When Fe2Ga2Ge [P-3m1] is calculated with SevenNet-0 (machine-learned potential) (remark: not the ground state), the bulk modulus is 88 GPa.

When MgZnHgO₃ [P2/m] (uniaxial [001] strain of +2%) is calculated with DFT (PBEsol) (remark: doubtful), the average high-frequency dielectric constant is 6.293 and the n∞ (orientational average) is 2.509.

We ran r2SCAN+rVV10 on AlTe [R-3m] (initial space group C2/m) and found that its average volume per atom is 31.4 Å3/atom.

We ran DFT (LDA) on AgNi2Ga [P4/mmm] (on the lattice of PdNi2Ga) and found that its density of states within about 0.2 eV of the Fermi energy is 0.357 states/eV per atom, its average Fermi velocity is 3.087 10⁵ m/s and its max. atomic spin moment ms is 0.000 μ_B.

When CdZn₆O₇ [R3m] is calculated with DD-r2SCANH, the calculated min. direct gap is 2.124 eV.

We ran DFT (r2SCAN) on Li₂LaScTe₄ [P2/m] and found that its formation energy is -1.47 eV atom⁻¹.

We ran DFT (PBEsol) on BaLaCa₂Pt [P4/mmm] (in the BaSrCa₂Pt lattice) and found that its 300 K lattice-scattering resistivity in the basal plane is 51.10 μΩ cm, its e-ph resistivity at room temperature (I ∥ c) is 43.18 μΩ cm, its electron-phonon mass enhancement parameter λ is 0.287 and its electronic mean free path ℓ at room temperature is 6.273 nm.

When PdCu₄In [F-43m] is calculated with DFT (PBEsol), the bulk modulus is 152 GPa.

We ran PET-OMat-S (machine-learned potential) on LaZnAl [Imm2] and found that its formation energy is -0.45 eV atom⁻¹.

We ran r2SCAN+D3(BJ) on ScInS₃ [P2₁/m] (uniaxial [010] strain of +0.75%) and found that its strain energy is 0.322 meV atom⁻¹ and its uniaxial stress (tension positive) is 0.598 GPa.

When Ni₂PdO₄ [Cmmm] is calculated with DFT (PBEsol), the average volume per atom is 10.3 Å3/atom.

We ran DFT (PBEsol) on α-ZrSi and found that its density of states within about 0.2 eV of the Fermi energy is 0.260 states/eV per atom.